{"compound": "a Ga vacancy near the interface of pseudomorphic Al0.25Ga0.75N on GaN(0001)", "system": "1.6 Å into the GaN from interface 2, the N face, (000-1), of GaN against Al0.25Ga0.75N, at a site bonded to 4 N", "method": "HSE06", "remark": "one site in one model; this method missed its lab check", "one third of the trace of the 14N hyperfine tensor A, atom with the most spin, charge state -1 [MHz]": 18.9}